DFT results

Within r2SCAN meta-GGA, a platinum interstitial defect in fluorite CaF2 (remark: this charge state isn't settled) is found to have a nearest-neighbour Pt–F distance, charge state +2 of 2.22 angstrom.